Computed values

r2SCAN+SOC predicts that La5YIn2N2 (I4/mmm) has a formation energy of -1.1 eV/atom.

PET-MAD-S 1.6 (machine-learned potential) gives LaAlF6 (Fm-3m) a formation energy of -4.1 eV/atom.

r2SCAN+SOC gives Cl4 Pd1 (I41md) a formation energy of -0.4 eV/atom.

r²SCAN gives C2 Zr3 (P-3m1) a formation energy of -0.9 eV/atom.